Computed values

Q: What does hybrid DFT (HSE06) give for a Si vacancy with added H near the interface of nitrided SiO2 on 4H-SiC(11-20) (2.2 Å into the 4H-SiC from interface 1) (remark: one site in one model)?
A: The net spin moment, q = -3 is 0.00 μB, the d(H–C), shortest bond of the H atom, q = -3 is 1.100 Å and the atomic charge of H in the intrinsic atomic orbital basis, charge state -3 is 0.25 e.